Relaxed structures from a DFT study of an adlayer of iPr-amd on Al/Cu-terminated θ-CuAl2(101)

They can include metastable forms and reference structures, such as a clean host or a free molecule. Learned potentials proposed many of the starting structures, and made any amorphous part.

A slab (Al64C32Cu32H68N8), relaxed in rev-vdW-DF2 with the first 40 atoms held:
204
Lattice="14.366 0 0 -5.9777 13.0633 0 0 0 27.5" pbc="T T F"
Al 4.841 0.175 6
Al 9.481 1.808 6
Al -0.245 3.441 6
Al 4.395 5.074 6
Al 9.035 6.707 6
Al -0.691 8.339 6
Al 3.949 9.972 6
Al 8.589 11.605 6
Cu 0.677 1.055 6.348
Cu 5.317 2.688 6.348
Cu 9.958 4.321 6.348
Cu 0.232 5.954 6.348
Cu 4.872 7.587 6.348
Cu 9.512 9.22 6.348
Cu -0.214 10.852 6.348
Cu 4.426 12.485 6.348
Al 12.49 0.901 6.696
Al 2.764 2.534 6.696
Al 7.404 4.167 6.696
Al -2.322 5.8 6.696
Al 2.318 7.433 6.696
Al 6.958 9.066 6.696
Al -2.768 10.699 6.696
Al 1.872 12.332 6.696
Al 7.045 1.556 7.896
Al 11.685 3.189 7.896
Al 1.959 4.822 7.896
Al 6.599 6.455 7.896
Al -3.127 8.088 7.896
Al 1.513 9.721 7.896
Al 6.153 11.353 7.896
Al -3.573 12.986 7.896
Cu 4.492 1.402 8.244
Cu 9.132 3.035 8.244
Cu -0.594 4.668 8.244
Cu 4.046 6.301 8.244
Cu 8.686 7.934 8.244
Cu -1.04 9.567 8.244
Cu 3.6 11.2 8.244
Cu 8.24 12.833 8.244
Al 9.976 0.66 8.601
Al 0.329 2.295 8.551
Al 4.917 3.924 8.604
Al 9.573 5.544 8.566
Al -0.122 7.171 8.595
Al 4.495 8.825 8.608
Al 9.158 10.443 8.57
Al -0.535 12.077 8.61
Al 12.444 0.888 9.676
Al -2.365 5.776 9.721
Al 2.324 7.369 9.704
Al 6.957 9.036 9.736
Al -2.789 10.62 9.741
Al 2.752 2.445 9.764
Al 7.377 4.119 9.765
Al 1.9 12.257 9.866
Cu -1.452 3.389 10.12
Cu 7.838 6.638 10.118
Cu -1.895 8.254 10.122
Cu 7.365 11.517 10.06
Cu 3.647 0.053 10.159
Cu 8.263 1.776 10.287
Cu 3.177 5.02 10.285
Cu 2.774 9.899 10.282
Al -4.843 12.726 10.449
Al 5.758 1.485 10.502
Al 10.349 3.176 10.486
Al 0.659 4.797 10.505
Al 5.298 6.429 10.499
Al 9.865 8.21 10.518
Al 0.253 9.574 10.521
Al 4.904 11.295 10.554
Al 0.266 2.116 11.418
Al -0.568 11.907 11.538
Al 10.086 0.582 11.561
Al 5 3.844 11.572
Al 9.493 5.509 11.606
Al -0.237 7.044 11.646
Al 4.512 8.747 11.656
Cu 12.106 2.034 11.989
Cu 2.399 3.456 12.034
Cu 7.019 5.274 12.026
Cu -2.807 6.969 11.981
Cu 1.95 8.287 11.985
Cu 6.823 10.177 12.034
Cu -3.088 11.633 12.023
Cu 7.51 0.246 12.094
Al 11.963 4.556 12.227
Al 6.99 12.836 12.175
Al 2.598 1.019 12.308
Al 7.042 7.77 12.275
Al 7.819 3.051 12.61
Al 2.636 6.06 12.647
Al 1.956 10.858 12.627
Al -3.237 9.307 12.787
Al 9.033 11.112 12.908
H 5.089 1.283 13.182
H -0.002 4.021 13.311
H 5.01 11.548 13.468
N 6.968 1.711 13.85
N 1.796 4.723 13.955
H 10.196 7.115 13.991
H -0.387 8.849 14.098
C 5.572 1.361 14.176
N 3.208 10.954 14.152
C 0.468 4.19 14.298
H 5.228 7.149 14.348
N 8.726 2.932 14.425
H 4.881 3.414 14.392
N 3.637 5.875 14.362
N 1.181 10.136 14.36
H -0.436 6.149 14.483
C 4.534 11.456 14.465
H 0.141 12.345 14.538
H 9.761 0.416 14.582
N -4.151 9.072 14.555
H -1.593 12.7 14.567
H 1.073 0.163 14.739
H 1.31 2.223 14.698
H -0.463 2.296 14.744
H 11.464 2.542 14.683
H 9.966 4.522 14.663
C 7.838 2.048 14.846
H 5.337 9.471 14.797
N -4.946 11.198 14.837
C 5.373 0.02 14.862
H 11.489 0.268 14.88
C 4.825 2.456 14.926
C 2.71 5.081 14.89
H 6.308 5.078 14.866
H 3.762 2.17 14.988
C 0.456 2.839 15.017
H -1.456 4.805 15.012
C -0.426 5.188 15.015
C 10.083 7.656 14.955
C 0.12 9.326 14.962
C 2.277 10.552 15.017
H -1.565 10.705 15.025
H 8.386 6.327 15.072
C 4.711 6.531 15.108
H 7.945 8.036 15.128
C 4.543 12.851 15.068
C 5.405 10.471 15.245
H 6.458 10.779 15.181
C 9.682 3.649 15.282
H -2.179 7.379 15.335
H 1.369 7.571 15.255
C -4.544 10.053 15.389
C 8.688 7.301 15.477
H 7.226 12.76 15.496
C 10.97 2.891 15.603
C -4.994 12.489 15.559
C 5.775 5.595 15.681
H 3.513 8.229 15.681
C -0.96 10.108 15.72
C -3.135 7.139 15.819
C 0.671 8.194 15.834
H 11.175 6.044 15.898
H 5.388 0.097 15.96
H 5.203 2.591 15.952
H 7.492 0.391 16.143
H 0.471 2.946 16.113
H 11.66 3.564 16.136
H -0.13 5.353 16.063
H -2.889 12.327 16.138
C 7.775 1.446 16.223
H 6.501 6.198 16.242
C 4.168 7.495 16.166
H -0.156 7.563 16.18
H -1.629 9.398 16.222
H 4.374 12.849 16.157
C 8.03 12.757 16.239
H 10.783 2.032 16.261
C 2.631 4.645 16.328
H 5.128 10.415 16.31
H 2.524 3.556 16.384
H 8.034 4.531 16.437
H 5.37 4.841 16.368
C 2.414 10.675 16.516
H -0.541 10.778 16.485
C -3.822 12.766 16.509
H 2.304 0.792 16.584
C 9.06 4.177 16.589
H 8.628 7.238 16.576
H 4.999 8.032 16.646
H 14.025 0.681 16.726
H 8.744 1.51 16.725
H 1.186 8.562 16.73
H 1.75 5.09 16.814
H -3.134 7.554 16.839
H 2.961 11.593 16.759
H 7.026 1.951 16.852
H 3.517 4.936 16.894
H 2.977 9.836 16.946
C 9.839 9.87 16.889
H 9.658 5.017 16.967
H 3.593 6.988 16.953
H 1.433 10.714 17.001
H 7.789 12.003 17.004
H 9.578 8.847 17.166
H -3.519 10.072 17.285
H 9.052 3.414 17.378
H 9.134 10.545 17.383
H -4.004 12.393 17.527

A slab (Al64C40Cu32H85N10), relaxed in rev-vdW-DF2 with the first 40 atoms held:
231
Lattice="14.366 0 0 -5.9777 13.0633 0 0 0 27.5" pbc="T T F"
Al 4.841 0.175 6
Al 9.481 1.808 6
Al -0.245 3.441 6
Al 4.395 5.074 6
Al 9.035 6.707 6
Al -0.691 8.339 6
Al 3.949 9.972 6
Al 8.589 11.605 6
Cu 0.677 1.055 6.348
Cu 5.317 2.688 6.348
Cu 9.958 4.321 6.348
Cu 0.232 5.954 6.348
Cu 4.872 7.587 6.348
Cu 9.512 9.22 6.348
Cu -0.214 10.852 6.348
Cu 4.426 12.485 6.348
Al 12.49 0.901 6.696
Al 2.764 2.534 6.696
Al 7.404 4.167 6.696
Al -2.322 5.8 6.696
Al 2.318 7.433 6.696
Al 6.958 9.066 6.696
Al -2.768 10.699 6.696
Al 1.872 12.332 6.696
Al 7.045 1.556 7.896
Al 11.685 3.189 7.896
Al 1.959 4.822 7.896
Al 6.599 6.455 7.896
Al -3.127 8.088 7.896
Al 1.513 9.721 7.896
Al 6.153 11.353 7.896
Al -3.573 12.986 7.896
Cu 4.492 1.402 8.244
Cu 9.132 3.035 8.244
Cu -0.594 4.668 8.244
Cu 4.046 6.301 8.244
Cu 8.686 7.934 8.244
Cu -1.04 9.567 8.244
Cu 3.6 11.2 8.244
Cu 8.24 12.833 8.244
Al 10.03 0.671 8.527
Al 0.246 2.287 8.546
Al 4.917 3.912 8.593
Al 9.544 5.541 8.579
Al -0.094 7.175 8.617
Al 4.607 8.815 8.582
Al 9.209 10.447 8.557
Al -0.623 12.087 8.596
Al -2.354 5.758 9.598
Al 2.702 2.488 9.654
Al 1.822 12.272 9.731
Al 7.37 4.124 9.771
Al 2.341 7.393 9.804
Al -2.734 10.692 9.824
Al 12.468 0.816 9.911
Al 7.024 9.045 10.029
Cu 8.191 1.748 10.129
Cu 2.726 9.847 10.062
Cu 7.45 11.496 10.12
Cu 3.615 0.068 10.24
Cu -1.474 3.284 10.177
Cu 3.138 5.016 10.208
Cu 7.813 6.622 10.213
Cu -1.846 8.289 10.177
Al 5.324 6.21 10.421
Al 5.037 11.376 10.375
Al 0.989 0.013 10.539
Al 5.69 1.459 10.541
Al 10.402 2.959 10.508
Al 9.924 7.986 10.505
Al 0.554 4.758 10.551
Al 0.265 9.708 10.556
Cu 10.002 0.419 11.072
Al 9.271 10.434 11.337
Al 4.564 8.94 11.405
Al 9.579 5.381 11.523
Al -0.122 7.151 11.583
Al 4.817 3.774 11.675
Al -0.567 11.97 11.759
Al 0.031 2.229 11.859
Cu 2.236 3.611 11.931
Cu -2.703 6.784 11.862
Cu 7.507 0.27 12.024
Al 2.978 11.29 12.085
Al 2.683 1.331 12.16
Al 12.186 4.479 12.155
Cu 7.081 5.174 12.152
Cu 6.397 7.562 12.167
Cu 2.059 8.628 12.154
Al 7.377 2.805 12.261
Al -2.708 9.383 12.258
Cu -3.159 11.843 12.272
Al 2.207 6.108 12.562
H 5.797 12.458 12.777
H -5.938 12.977 13.116
H 6.978 11.238 13.232
N 13.242 1.587 13.358
Al 4.358 7.403 13.505
H 7.914 9.108 13.547
C 6.51 12.176 13.563
C 13.555 0.187 13.768
N 12.072 3.559 13.817
H 10.584 0.912 13.858
C 12.23 2.221 13.938
Al 1.07 10.93 13.856
H 4.758 0.729 13.952
H 2.232 3.849 14.015
H -2.44 7.338 13.987
H 9.89 5.453 14.12
H -0.094 8.087 14.112
N -2.483 9.377 14.156
Al 6.852 6.292 14.31
H 9.496 8.788 14.277
N -2.932 11.667 14.308
H 7.114 0.931 14.427
H -0.082 4.642 14.424
C 8.564 9.35 14.408
H 8.807 10.421 14.375
H 2.397 0.532 14.499
H 5.944 11.965 14.481
C 11.145 1.458 14.641
N 2.339 5.815 14.551
H 3.686 10.411 14.58
H 9.42 3.841 14.676
H 5.241 9.576 14.695
C -2.16 8.068 14.789
C 2.006 4.434 14.942
C 10.065 4.703 14.907
H -2.254 5.266 14.91
C -2.537 10.53 14.865
H 3.011 12.509 14.854
C 4.467 0.524 14.996
C 11.542 4.325 14.985
C -0.67 7.841 15.02
H 10.439 2.127 15.126
C -2.892 12.946 15.075
C 14.091 0.177 15.195
H 8.443 1.775 15.223
H 0.344 3.093 15.162
C 0.535 4.176 15.206
H -0.494 6.777 15.24
N 3.477 7.706 15.193
H 0.476 0.964 15.33
C 4.394 9.959 15.289
H 11.511 0.731 15.37
C 7.673 1.007 15.372
H 8.589 12.271 15.388
H -0.745 12.927 15.423
H 4.487 1.482 15.54
C 2.611 6.737 15.499
N 7.669 7.511 15.645
H 3.97 4.036 15.742
C 7.859 8.963 15.702
H 6.859 9.427 15.673
N 1.378 11.571 15.7
C 2.335 12.725 15.705
H 10.298 7.58 15.753
H -0.239 8.44 15.837
H 9.734 5.141 15.86
H 13.303 0.321 15.953
H 2.773 2.753 16.026
C 2.919 3.842 16
C -3 7.64 16
H 4.776 10.746 15.954
H 6.981 1.367 16.143
N 6.925 5.508 16.142
C 3.732 8.848 16.093
H 6.18 3.614 16.163
H 0.2 4.539 16.188
H -2.674 6.634 16.3
C -2.111 10.499 16.303
H 12.787 3.13 16.368
C 11.869 3.731 16.373
H 2.766 9.224 16.474
H -1.453 9.659 16.503
H -1.553 11.403 16.539
C -3.409 12.997 16.534
C 7.466 6.634 16.637
H 10.186 0.158 16.707
H 2.114 0.921 16.706
H 8.682 10.641 16.742
H -4.179 12.248 16.748
H 11.056 3.107 16.77
H 8.558 3.325 16.761
C 6.608 4.303 16.912
H 1.091 6.056 16.874
C 1.962 6.713 16.856
H 5.586 8.072 16.881
H -2.871 8.277 16.882
C 8.54 9.568 16.936
H 2.719 4.223 17.012
H -2.978 10.446 16.975
C 0.926 11.187 16.963
C 3.231 12.79 16.959
H 12.011 4.556 17.089
H 1.635 7.734 17.091
H 9.524 9.131 17.144
C 4.636 8.459 17.267
N 0.814 9.935 17.271
H -2.608 12.89 17.277
H 3.406 11.787 17.376
H 6.667 0.231 17.548
C 7.822 3.589 17.527
H 4.749 5.213 17.601
H 2.66 6.386 17.642
H 8.783 0.354 17.754
H 7.92 9.49 17.839
H 4.196 7.689 17.914
H 4.843 9.345 17.89
C 0.536 12.292 17.947
H 7.492 2.661 18.019
C 5.53 4.545 17.984
C 7.809 6.87 18.084
H 8.837 7.245 18.173
H -0.532 12.199 18.182
H 5.059 3.591 18.269
H 8.33 4.197 18.288
H 0.102 8.364 18.365
H 7.137 7.622 18.521
C 0.406 9.409 18.581
H 7.719 5.959 18.676
H -1.655 10.197 18.757
H 5.946 4.993 18.898
H 1.085 12.202 18.895
H 2.468 8.807 19.002
C -0.78 9.991 19.383
C 1.637 9.324 19.499
H 1.985 10.332 19.776
H -0.522 10.904 19.935
H -1.08 9.237 20.128
H 1.392 8.782 20.425

A slab (Al64C40Cu32H85N10), relaxed in rev-vdW-DF2 with the first 40 atoms held:
231
Lattice="14.366 0 0 -5.9777 13.0633 0 0 0 27.5" pbc="T T F"
Al 4.841 0.175 6
Al 9.481 1.808 6
Al -0.245 3.441 6
Al 4.395 5.074 6
Al 9.035 6.707 6
Al -0.691 8.339 6
Al 3.949 9.972 6
Al 8.589 11.605 6
Cu 0.677 1.055 6.348
Cu 5.317 2.688 6.348
Cu 9.958 4.321 6.348
Cu 0.232 5.954 6.348
Cu 4.872 7.587 6.348
Cu 9.512 9.22 6.348
Cu -0.214 10.852 6.348
Cu 4.426 12.485 6.348
Al 12.49 0.901 6.696
Al 2.764 2.534 6.696
Al 7.404 4.167 6.696
Al -2.322 5.8 6.696
Al 2.318 7.433 6.696
Al 6.958 9.066 6.696
Al -2.768 10.699 6.696
Al 1.872 12.332 6.696
Al 7.045 1.556 7.896
Al 11.685 3.189 7.896
Al 1.959 4.822 7.896
Al 6.599 6.455 7.896
Al -3.127 8.088 7.896
Al 1.513 9.721 7.896
Al 6.153 11.353 7.896
Al -3.573 12.986 7.896
Cu 4.492 1.402 8.244
Cu 9.132 3.035 8.244
Cu -0.594 4.668 8.244
Cu 4.046 6.301 8.244
Cu 8.686 7.934 8.244
Cu -1.04 9.567 8.244
Cu 3.6 11.2 8.244
Cu 8.24 12.833 8.244
Al 4.949 3.926 8.548
Al 10.016 0.656 8.552
Al 0.259 2.273 8.587
Al 9.578 5.544 8.57
Al -0.128 7.197 8.558
Al 4.578 8.823 8.614
Al 9.095 10.464 8.625
Al -0.578 12.082 8.562
Al 12.442 0.801 9.733
Al 2.71 2.498 9.683
Al 7.384 4.113 9.685
Al -2.341 5.761 9.697
Al 2.307 7.408 9.728
Al -2.772 10.66 9.698
Al 1.874 12.267 9.753
Al 6.97 9.077 9.921
Cu 8.252 1.709 10.116
Cu 3.226 4.985 10.125
Cu -1.894 8.259 10.142
Cu 3.674 0.148 10.204
Cu -1.465 3.418 10.177
Cu 7.832 6.651 10.2
Cu 2.774 9.911 10.153
Cu 7.467 11.515 10.43
Al 5.689 1.691 10.525
Al 10.418 3.103 10.486
Al 0.624 4.854 10.468
Al 9.89 8.052 10.477
Al 4.92 11.284 10.475
Al -4.812 12.945 10.532
Al 5.285 6.303 10.592
Al 0.239 9.682 10.554
Al -0.479 12.042 11.431
Al 10.081 0.565 11.482
Al 0.321 2.278 11.5
Al 9.611 5.385 11.468
Al 4.457 8.677 11.537
Al -0.188 7.138 11.622
Cu 2.332 3.627 11.895
Cu 7.025 5.16 11.95
Cu -3.129 11.751 11.934
Cu 7.545 0.298 12.026
Cu 12.151 1.976 11.956
Cu -2.679 6.77 11.968
Cu 1.953 8.591 12.014
Al 7.461 2.819 12.231
Al 2.305 6.154 12.22
Al -2.903 9.325 12.2
Al 4.849 3.915 12.273
Cu 6.545 10.121 12.304
Al 3.47 1.445 12.372
Al 7.104 7.714 12.39
Al 7.516 13.053 12.506
Al 9.059 10.574 12.667
Al 12.045 4.535 13.018
H 4.04 11.028 13.01
Al 1.699 11.11 13.093
H 9.316 6.915 13.313
H 9.537 2.53 13.541
H 5.191 12.27 13.536
H -0.662 9.678 13.739
H -1.138 11.961 13.783
C 4.408 11.577 13.894
H 1.591 8.764 14.043
N 3.955 1.552 14.249
H 1.47 2.06 14.205
H 13.04 1.867 14.305
H 0.332 3.413 14.307
N 4.518 3.825 14.262
N 7.193 7.808 14.338
H -0.669 8.005 14.298
N 5.933 9.733 14.263
H -2.852 11.953 14.308
N 14.146 0.157 14.363
N 10.925 3.711 14.433
H 5.488 5.608 14.364
C 9.371 6.749 14.396
H 3.612 12.169 14.358
C 9.83 2.768 14.585
H 9.865 5.783 14.559
C -0.418 9.032 14.599
N 9.063 11.082 14.634
C -1.816 12.149 14.629
H 6.472 0.499 14.675
H 11.083 1.013 14.663
C 0.656 2.487 14.802
H 8.225 4.215 14.776
H 7.508 5.81 14.806
H 3.673 6.885 14.841
H 10.022 7.543 14.78
C -0.504 1.496 14.949
C 4.057 2.756 14.883
C 6.318 8.657 14.928
C 1.052 9.181 14.938
H -3.083 9.438 14.932
C 4.945 10.613 14.904
N -1.628 4.83 14.977
H 2.687 5.435 15.003
H -0.202 6.275 15.045
C 7.992 6.773 15.036
N 1.489 10.593 14.975
C 4.835 5.038 15.051
C -5.476 12.337 15.061
C 4.361 0.469 15.175
H 9.398 0.758 15.213
C 10.246 1.456 15.216
H 7.789 2.552 15.175
H 8.832 9.159 15.22
C 8.583 3.307 15.272
H 4.073 10.029 15.255
C 11.642 4.226 15.438
C 3.609 5.917 15.358
H -1.072 9.316 15.428
H -1.544 11.42 15.401
C 5.823 0.658 15.552
H 1.541 7.248 15.715
C 9.322 10.034 15.667
H 6.495 11.834 15.724
H 1.055 2.766 15.782
C -0.832 5.757 15.786
H -2.434 7.204 15.776
H 6.017 1.668 15.936
C -3.585 9.662 15.884
H 3.76 0.534 16.096
C 1.535 8.283 16.073
C 5.544 11.406 16.061
H 1.561 0.751 16.162
H 6.252 3.812 16.19
C 1.614 11.175 16.229
H 10.551 1.58 16.263
C 3.611 2.832 16.337
H 8.729 3.506 16.344
H 0.991 4.655 16.297
C 5.667 4.731 16.312
C 5.722 8.34 16.283
H 4.859 12.216 16.324
C -4.77 12.793 16.319
H 0.13 13.012 16.329
C 13.312 1.502 16.385
H 3.505 6.117 16.436
H 5.642 7.263 16.427
H 2.563 8.546 16.366
H 4.713 8.758 16.363
H -3.024 10.451 16.402
N 2.501 12.095 16.442
H 2.804 2.118 16.512
H 12.686 2.389 16.498
H 6.38 5.531 16.497
C -1.692 6.816 16.482
H -3.536 8.769 16.524
H -3.904 12.161 16.519
H 12.69 0.626 16.605
H 3.23 3.828 16.574
C 8.277 6.817 16.552
C 0.129 5.105 16.799
H 8.698 5.833 16.805
H 9.048 7.559 16.786
H -1.071 7.651 16.828
C 11.197 4.195 16.882
H -0.254 10.248 16.916
H 4.413 2.592 17.047
H 0.909 8.313 16.972
H 5.712 10.805 16.963
H 7.738 10.802 17.001
H -0.266 1.581 17.144
H 10.67 3.265 17.115
H 10.501 5.025 17.067
H 6.314 8.761 17.105
C 8.671 10.236 17.051
H 5.055 4.644 17.218
H 7.434 6.979 17.226
H -5.412 12.792 17.206
C 0.636 10.737 17.325
H -0.354 4.322 17.399
H -2.213 6.422 17.364
H 7.742 1.519 17.453
H 0.508 5.872 17.49
H 8.445 9.256 17.487
H 9.743 0.128 17.591
H 12.037 4.302 17.574
H 9.345 10.735 17.759
C 2.796 12.682 17.751
H 0.306 11.617 17.89
H 1.101 10.052 18.045
C 7.846 0.749 18.229
H 6.84 0.401 18.505
H 3.625 10.805 18.505
C 3.078 11.68 18.888
H 8.288 1.22 19.122
H 2.167 11.328 19.39
H 3.707 12.164 19.652

A slab (Al64C40Cu32H85N10), relaxed in rev-vdW-DF2 with the first 40 atoms held:
231
Lattice="14.366 0 0 -5.9777 13.0633 0 0 0 27.5" pbc="T T F"
Al 4.841 0.175 6
Al 9.481 1.808 6
Al -0.245 3.441 6
Al 4.395 5.074 6
Al 9.035 6.707 6
Al -0.691 8.339 6
Al 3.949 9.972 6
Al 8.589 11.605 6
Cu 0.677 1.055 6.348
Cu 5.317 2.688 6.348
Cu 9.958 4.321 6.348
Cu 0.232 5.954 6.348
Cu 4.872 7.587 6.348
Cu 9.512 9.22 6.348
Cu -0.214 10.852 6.348
Cu 4.426 12.485 6.348
Al 12.49 0.901 6.696
Al 2.764 2.534 6.696
Al 7.404 4.167 6.696
Al -2.322 5.8 6.696
Al 2.318 7.433 6.696
Al 6.958 9.066 6.696
Al -2.768 10.699 6.696
Al 1.872 12.332 6.696
Al 7.045 1.556 7.896
Al 11.685 3.189 7.896
Al 1.959 4.822 7.896
Al 6.599 6.455 7.896
Al -3.127 8.088 7.896
Al 1.513 9.721 7.896
Al 6.153 11.353 7.896
Al -3.573 12.986 7.896
Cu 4.492 1.402 8.244
Cu 9.132 3.035 8.244
Cu -0.594 4.668 8.244
Cu 4.046 6.301 8.244
Cu 8.686 7.934 8.244
Cu -1.04 9.567 8.244
Cu 3.6 11.2 8.244
Cu 8.24 12.833 8.244
Al 9.966 0.636 8.56
Al 0.28 2.306 8.559
Al 4.946 3.925 8.592
Al 9.561 5.528 8.611
Al -0.115 7.188 8.599
Al 4.581 8.827 8.567
Al 9.177 10.449 8.603
Al -0.597 12.1 8.563
Al 12.442 0.84 9.606
Al 2.723 2.545 9.643
Al -2.328 5.766 9.659
Al 7.364 4.117 9.811
Al 2.31 7.425 9.773
Al -2.729 10.732 9.78
Al 1.848 12.223 9.787
Al 6.98 9.019 9.977
Cu 7.834 6.589 10.143
Cu 2.782 9.869 10.12
Cu 3.588 0.133 10.185
Cu 8.233 1.711 10.154
Cu -1.409 3.346 10.228
Cu 3.178 5.049 10.201
Cu -1.865 8.288 10.156
Cu 7.401 11.498 10.198
Al 5.333 6.291 10.428
Al 5.718 1.504 10.507
Al 10.265 3.253 10.496
Al 9.88 8.048 10.544
Al 0.274 9.712 10.539
Al 4.892 11.179 10.469
Al 0.909 0.123 10.638
Al 0.624 4.795 10.553
Al 9.322 10.509 11.387
Al -0.55 11.999 11.536
Al 9.89 0.431 11.556
Al -0.064 7.14 11.563
Al 4.399 8.668 11.603
Al 4.86 3.805 11.674
Al 9.506 5.538 11.68
Cu 11.859 1.899 11.771
Cu -2.715 6.839 11.894
Cu 2.316 3.707 11.966
Cu 6.579 7.629 12.042
Cu 7.47 0.211 12.058
Al 2.756 1.41 12.129
Cu 1.932 8.671 12.127
Al 6.454 12.657 12.129
Al 0.127 2.349 12.199
Cu 6.934 5.247 12.233
Al -2.601 9.453 12.22
Cu -3.071 11.915 12.228
Al 7.349 2.82 12.289
Al -2.081 4.555 12.293
Al 2.952 6.376 12.494
Al 1.79 11.051 13.453
H 8.341 9.319 13.629
H 5.246 0.822 13.662
H 4.572 10.248 13.807
H -5.622 12.575 13.783
H -1.727 7.535 13.914
H 9.565 3.859 13.971
H 2.277 4.147 13.969
N -0.48 2.225 14.126
N 12.217 3.872 14.102
H 0.387 5.691 14.094
N -2.09 9.549 14.053
H 6.147 9.56 14.168
N -2.5 11.84 14.2
H 0.502 7.772 14.287
H 9.728 8.48 14.313
H 2.942 0.734 14.376
H 9.324 1.455 14.362
N 3.117 5.959 14.434
Al 6.209 6.958 14.359
C 9.024 9.303 14.497
H 9.579 10.252 14.525
H 3.819 12.321 14.467
C 12.711 2.702 14.554
H 11.462 5.672 14.637
C 5.256 10.002 14.638
C 5.021 0.67 14.728
C -1.583 8.315 14.695
C -2.073 10.71 14.744
H 11.689 0.921 14.799
H 7.688 1.001 14.809
H 1.311 1.529 14.755
C 2.24 4.839 14.849
C 8.454 12.87 14.804
C 3.637 0.066 14.922
C 9.825 4.347 14.922
H 0.32 9.39 14.916
C 0.267 1.304 15.036
C 11.325 4.645 15.017
C 0.758 5.169 14.99
H 9.239 5.278 14.972
N 4.509 7.712 15.003
C -0.079 8.373 14.999
H 7.412 12.563 14.979
H 5.812 0.026 15.14
C 8.729 0.966 15.146
H 0.211 4.224 15.052
H 5.554 10.942 15.118
H 5.078 1.655 15.22
C 3.472 6.92 15.307
C 11.83 1.837 15.403
N 2.115 11.553 15.362
C 3.211 12.577 15.358
H 10.85 2.283 15.544
H 7.243 3.213 15.515
H -5.275 12.302 15.499
H -3.41 7.513 15.584
N 7.5 7.815 15.635
C 4.561 9.062 15.625
H 3.637 3.409 15.689
H 9.484 3.701 15.739
H 3.524 9.427 15.705
H 7.423 9.86 15.739
C 8.206 9.083 15.762
H 0.512 5.778 15.869
N 6.618 5.832 15.913
C -2.402 7.825 15.891
C 2.769 4.002 16.01
H 5.186 4.428 15.991
H 0.144 8.022 16.015
H 8.822 1.567 16.063
C -1.563 10.717 16.159
H 1.987 3.302 16.326
H -1.889 6.961 16.324
H -0.906 11.574 16.305
H 5.183 12.642 16.331
C 3.222 0.203 16.4
H 12.225 1.547 16.376
C 7.494 6.724 16.401
H -0.985 9.836 16.413
C 0.141 1.625 16.545
C 11.78 4.625 16.483
H 2.982 1.262 16.562
C 6.946 3.421 16.552
C 6.069 4.669 16.596
H -1.515 4.852 16.583
C 2.735 7.175 16.59
H 2.28 8.186 16.559
C 4.137 12.434 16.587
H -0.178 2.66 16.732
H -2.505 8.572 16.686
C 1.623 11.311 16.653
H -3.639 12.668 16.661
H 1.953 6.446 16.797
H 6.383 2.554 16.933
H 3.052 4.597 16.888
H -2.404 10.799 16.861
H 7.534 0.411 17.032
H 1.107 1.479 17.036
H 11.584 3.662 16.972
H 11.213 5.382 17.043
H 9.304 10.429 17.011
H 4.095 11.418 16.995
H 13.808 0.948 17.057
C 5.166 9.085 17.055
C 8.97 9.38 17.057
H 6.005 9.79 17.137
N 1.468 10.104 17.086
H -1.954 13.026 17.108
H 7.854 3.521 17.167
H 9.859 8.761 17.207
H 9.834 0.069 17.389
H 9.382 6.785 17.429
H 3.443 7.177 17.43
H 5.532 8.095 17.355
C 1.31 12.532 17.522
C 8.349 6.474 17.617
H 4.409 9.399 17.785
H 0.237 12.561 17.751
H 8.354 5.41 17.87
H 8.318 9.283 17.938
C 5.573 4.943 18.023
H 4.98 5.867 18.07
H 0.528 8.696 18.227
H 4.935 4.11 18.36
C 0.967 9.701 18.405
H 7.98 7.038 18.486
H -0.968 10.782 18.531
H 1.843 12.482 18.482
H 6.398 5.03 18.744
H 2.872 8.77 18.959
C -0.128 10.483 19.166
C 2.15 9.489 19.364
H 2.676 10.44 19.546
H 0.261 11.375 19.674
H -0.531 9.816 19.945
H 1.792 9.107 20.332
